1. the gas-phase reaction Ru(PhEt)(chd) → Ru(chd) + PhEt, PhEt: ethylbenzene, chd: 1,3-cyclohexadiene: PBE0-D3(BJ) minimum Ru-C distance to the leaving ligand in the reactant 2.192 angstrom, r_max(Ru–C), leaving ligand, reactant 2.235 angstrom, total Mayer-Wiberg bond order to the leaving ligand 1.83, Q_Bader(L), L = leaving ligand, reactant geometry -0.20 e, De to unrelaxed fragments 341 kJ/mol